Calculated properties

According to ωB97M-V//ωB97X-D3(BJ), the electron-induced dipolar dissociation of gaseous TaCl(NH$_{2}$) into Cl⁻ and Ta(NH$_{2}$)⁺ (remark: not checked against measurements; a ground state's spin is unsure; spin-contaminated) has a thermochemical threshold at 0 K of 8.44 eV.
At the ωB97M-V//ωB97X-D3(BJ) level, the gas-phase dissociative electron attachment e⁻ + ZnCl(OEt) → Zn(OEt)⁻ + Cl (remark: not checked against measurements) shows a thermochemical threshold at 0 K of 2.80 eV.